Calculated properties

1. conversion of surface-bound cyclo[C(CHO)CHCHCHCH] to cyclo[C(CO)CHCHCHCH] by O adatoms, with OH* as co-product, on Pt(111): rev-vdW-DF2 (remark: this method missed its lab check) activation energy relative to the separately adsorbed reactants 1.30 eV
2. Mo(N(CH3)2)4 adsorbed on the Mo(321) surface carrying 10.8 preadsorbed O atoms per nm², 1.67 nm² cell: optB88-vdW//rev-vdW-DF2 (remark: the same calculation in rev-vdW-DF2 missed its lab check on clean surfaces; the layer rearranges into a higher form than its reference, and a lower one may exist; an adsorbed state may be short-lived) weakening of adsorption relative to the clean surface (positive if weaker) 0.66 eV
3. amorphous Ga-Zn oxide (Ga:Zn = 1:5), O atom (neighbours Ga at 1.81 Å (which has 4 O), Zn at 1.93 Å (4 O), Zn at 1.96 Å (4 O)), defect-free, quenched sample 4, 1 eV broadening, energy scale calibrated to ZnO's measured peak: r²SCAN with a full core hole (remark: not checked against measurements; a learned potential made the glass) oxygen K-edge photoabsorption cross section at peak 1 of 3 0.97 Mb, σ_peak (O K-edge, 2nd of 3 peaks) 0.93 Mb, σ_peak (O K-edge XAS, peak 3 of 3) 0.45 Mb
4. the sublimation 1/2 Ga2(C7H10F6NO2)2(Me)4(s) → GaC9F6H16NO2(g) (C7H10F6NO2 has SMILES COCCNCC([O-])(C(F)(F)F)C(F)(F)F), molecular crystal, space group P21/c, 2 formula units per primitive cell, hypothetical packing copied from the In analogue: PBE0-D4//rev-vdW-DF2 (remark: the same calculation in rev-vdW-DF2 missed its lab check on differences between like compounds; the molecule's bonds changed as the crystal relaxed, so its structure may be wrong; the molecule's bonding changes as it leaves the crystal) enthalpy change on sublimation at 298 K 92.1 kJ/mol
5. t-phase Hf0.25Zr0.75O2 (space group P42/nmc) with 3.12 cation% Si, stress-free, one quasi-random Zr24Hf7SiO64 cell: DFT-LDA (remark: not checked against measurements) average high-frequency dielectric constant ε∞ 5.46
6. zincblende ZnO with 12.5% La and 6.25% charge-compensating vacancies on the cation sublattice, stress-free, one quasi-random Zn39La6O48 cell: r²SCAN+rVV10 (remark: not checked against measurements) lattice constant a 4.598 Å
7. dried amorphous SiO2 surface with strained, exposed Si and a free OH density of 1.4 nm⁻², surface Si atom (bonded to 4 O, and to Co of the adsorbate; 1.5 Å below the adsorbate-free surface's top heavy atom) beside intact adsorbed CoCp(CO)2, coverage 0.69 per nm²: PBEsol ΔSCF on r²SCAN+rVV10 geometries (remark: its lab check passed, but had no case like this; one small patch, and a learned potential made the glass; the surface is metastable, as it has a lower form; at best metastable, as a reacted form is lower) Si 2p3/2 binding energy (referenced to the vacuum level of the adsorbate-free surface, calibrated to one measured line) 108.71 eV, Si 2p3/2 CLS relative to the substrate component 0.14 eV
8. acetylacetone (enol) adsorbed on bare Si(111), with adatoms and rest atoms (2×2), coverage 0.65 per nm², intact: r²SCAN+rVV10 (remark: at best metastable, as a reacted form is lower in r2SCAN+rVV10; some Bader basins are ill defined) q_ads (Bader, net) -1.37 e
9. baddeleyite-type hafnium dioxide, carbon at the oxygen position adjacent to tungsten at the hafnium position, charge +1, spin 1/2, on the O site with 4 Hf at a mean 2.20 Å, about C1 symmetry, nucleus: O with 3 Hf at 2.15 to 2.27 Å, 1 W at 2.20 Å, 1 C at 2.44 Å and 1 O at 2.44 Å, 2.44 Å from the atom with the most spin: HSE06 hybrid DFT (remark: this charge is never the stable one) smallest-magnitude principal value of the ¹⁷O hyperfine tensor -27.9 MHz, ¹⁷O A-tensor eigenvalue of intermediate magnitude -28.7 MHz, ¹⁷O principal hyperfine coupling constant (largest in magnitude) -75.4 MHz, core spin-polarisation contribution to A_iso(¹⁷O) 12.5 MHz
10. indium gallium oxide (amorphous, 3 In per 1 Ga), In atom (bonded to 5 O; to 6 O without the defect; 2.49 Å from the defect) at an O vacancy (charge +2; the missing O was bonded to 2 In and 1 Ga; nearest metals Ga at 2.1 Å, In at 2.5 Å, In at 2.7 Å, In at 3.1 Å and In at 3.2 Å): r2SCAN meta-GGA (remark: not checked against measurements; a learned potential made the glass; without the cell's charged background, about 0.2 eV higher per unit of positive charge; with the core hole its sign may differ) initial-state ΔBE(In 1s) vs. the In mean in the defect-free film -0.15 eV, In 1s binding energy shift without final-state effects, relative to the same atom in the absence of the defect 0.05 eV
11. the reaction SiBr* + H* → HBr* + Si* on Si/Ti-terminated C54-TiSi2(131) (axes a < b < c): RPBE//rev-vdW-DF2 (remark: not checked against measurements) energy of reaction with all species adsorbed separately 0.08 eV
12. AlN(10-10), with one NH2 on each top Al and one H on each top N, reaction N-AlMe2* + NH2 → N-AlMe(NH2)* + Me (ligand's substitution by a radical; following N-H* + AlMe3 → N-AlMe2* + CH4; the grafted Al is bonded to one N and one NH2 of the surface), 0.93 nm² cell: r²SCAN+rVV10 (remark: not checked against measurements) adsorption energy before reaction (negative if bound) -0.37 eV, reaction energy from separated reactants to separated products -1.29 eV, energy of reaction from isolated reactants to adsorbed products, before any product desorbs -1.49 eV, ΔE_des of the gaseous product 0.21 eV
13. H3O⁺-assisted cleavage of the Si–N bond of SiF3-NHSi(NH2)3 (a Si3N4 model cluster) by HF in water, 3 further explicit waters, etchant at 1 mol/L, its parts already together, associative path: B3LYP-D4/C-PCM (remark: this method missed its lab check; ωB97M-V's Si-N barriers are far below those from measured etch rates) rise in G at 25 °C evaluated between the same two points as the ωB97M-V barrier 38.9 kJ/mol
14. gaseous Ga(NH2)(NHtBu)2, name: amidobis(tert-butylamido)gallium: binary-encounter-Bethe (BEB) theory on Hartree-Fock orbitals with an ωB97M-V threshold (remark: not checked against measurements) total ionisation cross section σ_ion for 70 eV electrons 30.4 Å², total ionisation cross section σ_ion for 100 eV electrons 29.9 Å², total ionisation cross section σ_ion for 200 eV electrons 24.2 Å², total ionisation cross section σ_ion for 500 eV electrons 14.5 Å², total ionisation cross section σ_ion for 1000 eV electrons 8.90 Å²
15. α-aluminium oxide, gallium at the aluminum position adjacent to the oxygen self-interstitial, charge -1, spin 1/2, about C1 symmetry, nucleus: Al with 7 O at 1.86 to 2.15 Å, 1.98 Å from the atom with the most spin, mean of 2 alike: DD-PBE0 on HSE06 geometries (remark: this charge is never the stable one) ²⁷Al quadrupolar coupling constant 2.26 MHz, net spin within the atom's Voronoi cell -0.009 electrons
16. Ru (space group P63/mmc), randomly placed Ga atoms on Ru sites, 12.0 per 100 lattice sites, atoms at rest, averaged over directions: LDA + Kubo-Greenwood on PBEsol geometries residual electrical resistivity 72.7 μΩ-cm, residual electrical resistivity normalized by defect concentration 6.1 μΩ cm per % of sites
17. aqueous cleavage of the Si-As bond of SiH2(OH)-AsH2 (a cluster model of arsenic-doped silicon) by water (helped by NH3), 3 further explicit waters, etchant at 1 mol/L, an alternative to the lowest path found, associative path: r²SCAN-D4/SMD//B3LYP-D4 (remark: this method missed its lab check) Δ‡G at 25 °C (greatest increase from the reactants or any preceding local minimum) 50.2 kJ/mol
18. 4H-SiC (space group P63mc), Cl on C's site next to a vacancy of Si, in its lowest form at each charge: HSE06 hybrid DFT (remark: not checked against measurements) V_rel (q = -1, EF = VBM) 7.8 Å³, V_rel (q = -1, EF = CBM) 7.4 Å³, biaxial strain coefficient of the formation energy ((001) plane, tensile strain positive) in charge state -1, Fermi energy at the valence-band maximum -152 meV/%, dE_f/dε for uniaxial stress ∥ [100] (ε > 0 in tension, q = -1, EF = E_VBM, min. over orientations) -108 meV/%, max. dE_f/dε over orientations (uniaxial stress ∥ [100], tensile ε > 0, q = -1, EF = E_VBM) -36 meV/%
19. a shorted capacitor of wurtzite Al0.67Sc0.33N (0001) between Ru(0001) electrodes, 8 cation planes thick, ordered alloy with zigzag chains of the rarer cation, hcp Ru strained to fit the film, abrupt single-domain model, with 1/3 N added for each outermost cation at its top interface: LDA on r²SCAN+rVV10 geometries (remark: not checked against measurements) interface-averaged electron Schottky barrier in the up-polarized state minus that in the down-polarized state -0.17 eV, areal energy difference ΔE/A (polarised up minus polarised down) -1.10 J/m²
20. aqueous-phase H2O2 oxidation of the Si(OH)3-Si(SiH3)3 cluster model of Si at its Si-Si bond, 3 further explicit waters, etchant at 1 mol/L, multistep oxidation: ωB97M-V/SMD//B3LYP-D4 (remark: this method missed its lab check; the change with temperature is unreliable) Δ‡G at 80 °C (greatest increase from the reactants or any preceding local minimum) 105.4 kJ/mol, log10(k_Eyring/s⁻¹) per bond at 80 °C with 1 mol/L etchant -2.7
21. bare anatase TiO2(101), I atom (bonded to Hf, and to Ti of the surface; one of 3 alike) of intact adsorbed HfI4, coverage 0.86 per nm²: r²SCAN ΔSCF on r²SCAN+rVV10 geometries (remark: its lab check passed, but had no case like this) I 3d5/2 binding energy (referenced to the vacuum level of the adsorbate-free surface, calibrated to one measured line) 624.39 eV
22. rutile SnO2 (space group P42/mnm), Al on Sn's site next to N on O's site, charge -1, spin 1/2, about C2v symmetry, nucleus: O with 3 Sn at 2.04 to 2.09 Å, 2.74 Å from the atom with the most spin: HSE06 hybrid DFT smallest-magnitude principal value of the ¹⁷O hyperfine tensor 5.07 MHz, ¹⁷O A-tensor eigenvalue of intermediate magnitude 7.93 MHz, ¹⁷O principal hyperfine coupling constant (largest in magnitude) 8.59 MHz, core spin-polarisation contribution to A_iso(¹⁷O) -0.05 MHz
23. Cl2 on a free-standing WS2 monolayer, coverage 0.72 per nm², intact: r²SCAN+rVV10 deformation energy of the substrate 0.00 eV, adsorbate deformation energy 0.02 eV, interaction energy of the deformed adsorbate and surface -0.27 eV, adsorption energy contribution from nonlocal vdW correlation -0.13 eV, change in zero-point energy upon adsorption 0.01 eV, top harmonic vibrational wavenumber of the adsorbate 460 cm-1
24. clean GaSb(110), reaction In(CH3)3(g) → In(CH3)2* + CH3* (dissociative adsorption; In(CH3)2 goes to the Sb atom and CH3 to the Ga atom) at two bonded surface atoms (bare Ga and bare Sb), 1.58 nm² cell: r²SCAN+rVV10 interatomic distance of the newly created In-Sb bond in the reaction product 2.83 Å, interatomic distance of the newly created C-Ga bond in the reaction product 1.98 Å